First-principles data

Ti2VSi2Ge (#65), (010) surface, 4.3 Å slab; optB88-vdW; work function 3.66 eV
In3Al2N3P2 (#8), lead substitutional on indium (Pb_In) (site 2 of 3), substitution level 1/9; PET-OMat-S (machine-learned potential); substitution energy 1.54 eV
CuInGaTe4 (#16); r2SCAN; density of states within about 0.4 eV of the Fermi level 0.533 states/eV per atom; energy of mixing from CuGa2Te4 and CuIn2Te4 in the P-42m structure 5.082 meV/atom
Ca2Ni3CuSi2 (#156), neutral silicon on the copper site (Si_Cu), 32-atom supercell, elemental reference states; HSE06 (remark: doubtful: it includes the strain energy of another functional's geometry); defect formation energy -0.63 eV
GeSi6C (Amm2), Bi substituting for Ge, 1 in 4; HSE06 (remark: doubtful: it includes the strain energy of another functional's geometry); substitution energy 1.84 eV
CsCo2S2 (#139), (100) surface, 5.6 Å slab; PET-OMat-S (machine-learned potential); surface energy 0.35 J/m²
ordered Sr0.5Ca0.5Mg4Ge3 (#139); revTPSS (remark: doubtful: it includes the strain energy of another functional's geometry); energy of formation -0.41 eV per atom
ordered TiTa0.5Nb0.5C2 (#99), (110) surface, 4.4 Å slab; r2SCAN; calculated band gap 0.00 eV